DFT results

orthorhombic Ba₃GeS₅ (Pnma, #62) by r2SCAN+rVV10 -> B/G 1.96, speed of longitudinal sound waves 4.14 km/s, transverse acoustic velocity 2.28 km/s, average sound speed v_avg 2.54 km/s, Debye temperature θ_D 251 K, theoretical minimum κ_L 0.53 W m-1 K-1
Mg2Ir3Sn (R-3m) by r2SCAN -> E_form -0.19 eV atom⁻¹
Nb2PtAl3 (P63/mmc) by r2SCAN -> V_zz at the Nb nucleus -2.35 ×10²¹ V/m², EFG asymmetry (Nb) 0.00, modulus of the niobium nuclear quadrupole coupling e²Qq/h 18.2 MHz, frequency of the uppermost Nb NQR line 3.03 MHz, V_zz at the Al nucleus -0.92 ×10²¹ V/m², EFG asymmetry (Al) 0.30
In3GaBi4 (P-43m) by r2SCAN+rVV10 -> wavelength at the reflectance minimum 460 nm, R_min at the reflectivity dip 49 %
hexagonal CaCu₄Ga (P6̄m2, #187) by r2SCAN -> shear modulus G 42.7 GPa, elastic modulus 112 GPa, Poisson ratio 0.31, ρ 6.58 g/cc, bulk modulus of elasticity 97.8 GPa, universal elastic anisotropy index 0.11
monoclinic Ag₂Al₅ (C2/m, #12) by r2SCAN (remark: metallic, and in good metals electrons carry most of the heat) -> κ_e (Wiedemann–Franz, 300 K) 100 W m-1 K-1, B/G 2.42, speed of longitudinal sound waves 5.46 km/s, transverse acoustic velocity 2.82 km/s, average sound speed v_avg 3.16 km/s, Debye temperature θ_D 371 K, theoretical minimum κ_L 0.96 W m-1 K-1
rhombohedral BaSrCr₂O₈ (R3̄, #148) by r2SCAN -> average partial charge on barium by Bader partitioning 1.69 e, average partial charge on strontium by Bader partitioning 1.72 e, average partial charge on chromium by Bader partitioning 2.16 e, average partial charge on oxygen by Bader partitioning -0.97 e
triclinic TlSrFe₂Br₈ (P1, #1) by r2SCAN+U+rVV10 -> volume per atom 33.6 A^3/atom